Computed values

MnFeNi in Imm2, +2.4% (001) biaxial strain, out-of-plane dimension fixed
functional: MACE-MPA-0 (machine-learned potential)
strain energy per atom: 11.97 meV/atom
mean in-plane stress (negative in compression): 6.688 GPa

WPO₅ in Pnma, +1% (001) biaxial strain, out-of-plane dimension fixed
functional: PET-OMAD-S (machine-learned potential)
strain energy per atom: 3.143 meV/atom
mean in-plane stress (negative in compression): 3.456 GPa

Sc₃InAl₂N₆ in P4mm, -0.8% (001) biaxial strain
functional: GGA-PBE
strain energy per atom: 1.561 meV/atom
mean in-plane stress (negative in compression): -2.930 GPa

Rh2O3(II)-type In₂O₃, -0.5% (100) biaxial strain
functional: PET-MAD-S 1.6 (machine-learned potential)
strain energy per atom: 0.535 meV/atom
mean in-plane stress (negative in compression): -1.396 GPa

Nb4AsP3 in C2, +2.4% uniaxial strain along [010], other dimensions held
functional: GGA-PBE
strain energy per atom: 6.871 meV/atom
σ_uniaxial (tensile > 0): 5.636 GPa

ZrW₂TiSi₄ in Pm, shear strain of +3% between the [010] and [001] directions
functional: MACE-MPA-0 (machine-learned potential)
remark: doubtful: it relaxed to a cell whose proportions differ from the given one's by over 8%
strain energy per atom: 4.258 meV/atom
τ: 3.054 GPa

Cu₂InGaTe₄ in I-4, ε_[001] = -1.5%, uniaxial
functional: GGA-PBEsol
strain energy per atom: 0.848 meV/atom
σ_uniaxial (tensile > 0): -0.604 GPa

Ba2YNbO6 in Fm-3m, -1% biaxial strain in the (111) plane
functional: rev-vdW-DF2
strain energy per atom: 2.565 meV/atom
mean in-plane stress (negative in compression): -2.696 GPa

Hf3NbO8 in Amm2, -1% uniaxial strain along [010]
functional: PET-OMat-S (machine-learned potential)
strain energy per atom: 0.778 meV/atom
σ_uniaxial (tensile > 0): -2.237 GPa

TiAl in P-6m2, +1% biaxial strain in the (0001) plane
functional: EAM (force field)
strain energy per atom: 1.959 meV/atom
mean in-plane stress (negative in compression): 1.853 GPa

IrPtO₄ in Cmmm, ε_[100] = +2%, uniaxial
functional: MACE-MPA-0 (machine-learned potential)
strain energy per atom: 3.671 meV/atom
σ_uniaxial (tensile > 0): 5.119 GPa

HfZrC₂ in R-3m, shear strain of +3.38% between the [1-100] and [11-20] directions
functional: PET-OMAD-S (machine-learned potential)
strain energy per atom: 6.586 meV/atom
τ: 5.147 GPa